Computed values

With PET-OMat-S+D3(BJ) (machine-learned potential), we obtain for a CaCu2GeS4(100) slab in I-42m, #121 (8.7 Å thick) a specific surface energy of 0.8 J/m².

With GGA-PBEsol, we obtain for a neutral F vacancy (V_F) in sodium hexafluorostannate(IV) (Na2SnF6) in P-31m, #162 (27-site supercell, all Δμ = 0 relative to the elemental phases) an E_form of 4.7 eV.

Calculations on neutral N in an interstitial position (N_i) in Zr3Pt2PdZn3 in P31m, #157 (calculated in a cell of 27 atoms) with r2SCAN+SOC yield an average DOS within approximately ±0.4 eV of the Fermi level of 0.537 states/eV per atom.

Calculations on Li2BaMg2Si2 in R-3m, #166 with r²SCAN (remark: doubtful: it includes the strain energy of another functional's geometry) yield an E_form of -0.4 eV/atom.

Calculations on Hf substituting for Ti (next to 2 As, 3 Ga and 10 Ti) in Ti10Ga3As3 in P-62m (1 in 20) with HSE12 yield an average DOS within approximately ±0.4 eV of the Fermi level of 0.376 states/eV per atom.

Calculations on Cs2V5O13 in I4mm, #107 with r2SCAN+rVV10 yield a highest spin moment of any atom of 0.601 Bohr magnetons.

With SevenNet-0 (machine-learned potential), we obtain for the (11-20) surface of Ta2WMoP4 in P-6m2 (6.5 Å film) a specific surface energy of 1.5 J/m².

With HSE, we obtain for Pd on the Pt site (Pd_Pt) (next to 8 Pt and 4 V) in V2Pt3 in I4/mmm, #139 (1 of 15 replaced) an average DOS within approximately ±0.4 eV of the Fermi level of 0.512 states/eV per atom.

Calculations on Ni2Fe2CoPd2 in Pm with GGA-PBEsol yield a net magnetic moment μ of 1.3 Bohr magnetons per atom.

With r2SCAN+rVV10+SOC, we obtain for GeSi5 in Amm2, #38 a theoretical largest eigenvalue gap in the neighborhood of the Fermi level of 0.498 eV and a theoretical gap between the highest occupied and lowest unoccupied levels of 0.498 eV.

With GGA-PBEsol, we obtain for a NaLuSe2(11-20) slab in R-3m, #166 (6.0 Å thick) an E_vac − E_VBM of 4.5 eV.

Calculations on Ba4Mg4Pb3Ge in I4mm, #107 with HSE yield an E_form of -0.6 eV/atom.